crystal	symmetry	method	remark	enthalpy of mixing ΔH_mix from the Cmmm end members Hf3VN4 and Zr3VN4 [meV per atom]
orthorhombic Hf2ZrVN4	Cmmm	DFT (r2SCAN)	doubtful: it includes the strain energy of another functional's geometry	-1.706